Computed values

According to PBE+D3(BJ), SnMoTe4 [P2_1/m, #11] (under 4 GPa pressure) (remark: doubtful) has a DOS near E_F (about ±0.4 eV) of 0.474 states/eV per atom.
At the r2SCAN meta-GGA level, Ir4Pd4GeSi7 [Pm] (+3% shear strain between [010] and [001]) shows a DOS near E_F (about ±0.4 eV) of 0.213 states/eV per atom, an elastic strain energy of 3.417 meV per atom and a shear stress of 2.471 GPa.
At the RPBE level, AuSbBiBr [P3m1, #156] (under 2 GPa pressure) shows a DOS near E_F (about ±0.4 eV) of 0.491 states/eV per atom.
At the DFT (PBE) level, Ni9Al3C [P4/mmm, #123] (remark: doubtful: the average over energy may be far from the value at the Fermi level itself, and can even change the other way) shows a DOS near E_F (about ±0.4 eV) of 0.643 states/eV per atom.
According to r2SCAN meta-GGA, HfSi5C3Ge3 [P3m1, #156] has a DOS near E_F (about ±0.4 eV) of 0.268 states/eV per atom.
At the rVV10 level, WRe3Se2Te6 [P3m1, #156] shows a DOS near E_F (about ±0.4 eV) of 0.628 states/eV per atom, a degree of spin polarisation around E_F of 19.19 % and a highest spin moment of any atom of 0.629 μB.
According to DFT (PBEsol), HfTiN2 [C2] (+2.4% biaxial strain in the (001) plane, other dimensions held) has a DOS near E_F (about ±0.4 eV) of 0.407 states/eV per atom and an average in-plane stress (tensile positive) of 14.04 GPa.
According to DFT (PBE), SnSi4C [Cm, #8] (biaxially strained by -2.25% in the (010) plane) has a DOS near E_F (about ±0.4 eV) of 0.110 states/eV per atom, an elastic strain energy of 12.38 meV per atom and an average in-plane stress (tensile positive) of -4.529 GPa.